Simulation summary

HfTi2N3 (space group P63/mmc), interstitial H atom (H_i)
functional: r2SCAN
binding energy of a single interstitial H atom: -0.57 eV
relaxation volume Ω_rel of an interstitial hydrogen atom: 2.9 Å3
ΔM_tot of the cell on adding one H atom: 0.00 Bohr magnetons

CuMg2O3 (space group Immm)
functional: r2SCAN+U+rVV10
site magnetic moment (max.): 0.68 Bohr magnetons
magnetization: 0.00 T
E(lowest non-FM order) − E(FM): -114 meV per magnetic atom

PtSnSb (space group P213)
functional: r2SCAN
density: 10.39 g cm⁻³
cohesive energy: 4.24 eV per atom
DOS at E_F: 0.642 per eV per atom

B2 FeRh (space group Pm-3m), double counting: fixed, kelvin: 600
functional: r2SCAN+DMFT at 600 K with a fixed double counting, paramagnetic
energy gap from paramagnetic DMFT: 0.0 eV
largest screened local moment along one axis from paramagnetic DMFT: 2.79 Bohr magnetons
max. local √⟨m_z²⟩ (DMFT): 2.96 Bohr magnetons

K2PbSnBr2Cl4 (space group P1)
functional: G0W0 with spin-orbit coupling
calculated band-gap energy: 3.50 eV

(11-1)-oriented HfZrO4 surface (space group P-1), against: InP
functional: band alignment (HSE06, as a correction to r2SCAN)
conduction-band discontinuity ΔE_C with respect to InP (HSE06 hybrid functional): 1.70 eV
HSE06 VBO for holes coming from InP: 2.32 eV
HSE06 barrier min(Φ_e, Φ_h) for injection from InP at the most stable surface: 1.70 eV

(011)-oriented Pt4Cu2ZnAl surface (space group Cmmm)
functional: r2SCAN
molecular H2O adsorption energy (DFT, r2SCAN): -0.68 eV

Hf3Sn2O8 (space group P21/c)
functional: r2SCAN
density: 8.52 g cm⁻³
energy above the convex hull of competing phases: 31 meV atom⁻¹
cohesive energy: 6.75 eV per atom

YV3O6 (space group C2/m)
functional: r2SCAN
density: 4.75 g cm⁻³
energy above the convex hull of competing phases: 52 meV atom⁻¹
cohesive energy: 6.44 eV per atom

Li13Zn4N7 (space group R-3m)
functional: r2SCAN
bulk modulus B_0: 78 GPa

SiAsS (space group Pnna), start: r²SCAN
functional: GW (G0W0 from r2SCAN)
calculated band-gap energy: 3.43 eV

Ni2SiP5 (space group C2/m)
functional: r2SCAN
G-modulus: 86 GPa
Young's modulus E: 212 GPa